Within RPBE on rescaled r2SCAN geometries, a freestanding (110) thin film (t = 0.57 nm) of CuAl2 (I4/mcm, #140) (5 atomic layers, Al termination on both faces, as-cut d_12 = 1.35 Å to the subsurface Al layer, ordered F overlayer on the top face, coverage 4.9 atoms nm⁻²) (remark: not checked against measurements) is found to have a [E(slab + n F) − E(slab) − (n/2) E(F2)]/n without ZPE of -4.34 eV.
Within PBEsol on rescaled r2SCAN geometries, a freestanding (111) thin film (t = 0.78 nm) of RuAl (Pm-3m, #221) (ordered array of 6.5 fluorine adatoms per nm² on the upper face of 9 atomic layers ending in aluminum on both sides) (remark: not checked against measurements) is found to have a [E(slab + n F) − E(slab) − (n/2) E(F2)]/n without ZPE of -4.05 eV.
A free-standing 1.21 nm thick (110) film of NiAl (Pm-3m) (6 atomic layers, with 8.6 F atoms/nm² adsorbed in an ordered layer on the top face) was studied in RPBE on rescaled r2SCAN geometries (remark: not checked against measurements), where its [E(slab + n F) − E(slab) − (n/2) E(F2)]/n without ZPE equals -3.44 eV.
Within DFT (r2SCAN), a freestanding (10-10) thin film (t = 0.7 nm) of Ru (P63/mmc, #194) (atomic layers: 6, termination: Ru on both faces, cut 0.78 Å above the adjacent layer, top-face adsorbate: ordered F, 8.7 at./nm²) (remark: not checked against measurements; magnetic here, unlike the bulk, perhaps spuriously) is found to have a [E(slab + n F) − E(slab) − (n/2) E(F2)]/n without ZPE of -3.13 eV.